- amorphous 3:1:2 indium-gallium-zinc oxide, In atom (bonded to 6 O; 3.45 Å from the defect) at interstitial H (charge +1; as a hydroxyl; nearest metals In at 2.4 Å, In at 2.6 Å, In at 2.8 Å, In at 2.9 Å and In at 3.4 Å): LAK on r2SCAN geometries (remark: such values missed their lab check, which had only other elements; a learned potential made the glass) quadrupole coupling C_Q of ¹¹⁵In 202 MHz
- an O vacancy near the interface of Al2O3 on Al0.25Ga0.75N(0001), 1.1 Å into the amorphous Al2O3 from interface 2, the N face, (000-1), of Al0.25Ga0.75N against Al2O3, at a site bonded to 3 Al: HISS (remark: one site in one model; the defect moves or rebonds away from this site; not converged with the cell's size; the same calculation in HSE06 missed its lab check) effective correlation energy U (charge -1) 0.36 eV
- Si$_{0.5}$Ge$_{0.5}$(100)-(2×1), initially with one Cl on each dimer atom, in which 0.8 Cl per nm² have been swapped for F, reaction Cl(surface) + HF(g) → F(surface) + HCl(g), periodic surface cell, 1.23 nm² in area: RPBE//r2SCAN+rVV10 (remark: r2SCAN+rVV10 missed its lab check on metals; one random arrangement of the alloy) mean reaction energy (from zero up to this coverage) -0.26 eV
- bare Ru(0001) surface, reaction HfI4 → HfI3* + I*, 1.01 nm² of surface per supercell: rev-vdW-DF2//r2SCAN+rVV10 (remark: not checked against measurements; other bonds change too) reaction energy (from the separated reactants to the adsorbed products, with the surface annealed) -5.07 eV